First-principles data

DFT (PBEsol) gives HfSnO4 (P21/m) a formation energy of -2.65 eV per atom.

HSE06 hybrid DFT gives rhombohedral ZrInSeS (No. 160) a formation energy of -1.17 eV per atom.

r2SCAN meta-GGA gives tetragonal InGa3Sb4 (No. 121) a formation energy of -0.23 eV per atom.

r2SCAN meta-GGA predicts that 2H-GaCuO2 has a formation energy of -1.54 eV per atom.

r2SCAN meta-GGA predicts that tetragonal TiTaSi (No. 129) has a formation energy of -0.55 eV per atom.

PET-MAD-S 1.6 (machine-learned potential) gives ZrHf3N4 (I4/mmm) a formation energy of -1.93 eV per atom.

r²SCAN+rVV10 gives Cu2As (P4/nmm) a formation energy of 0.00 eV per atom.

AM05 predicts that tetragonal WFe2Ni (No. 139) has a formation energy of 0.00 eV per atom.

optB88-vdW gives orthorhombic SiGe2 (No. 44) a formation energy of 0.03 eV per atom.

r2SCAN meta-GGA gives Sc2In3Ga3N8 (P3m1) a formation energy of -0.69 eV per atom.

HSE06 hybrid DFT predicts that monoclinic KTlAg4Nb2S8 (No. 6) has a formation energy of -0.74 eV per atom.

SevenNet-0 (machine-learned potential) predicts that rhombohedral Cs2RbInF6 (No. 148) has a formation energy of -2.73 eV per atom.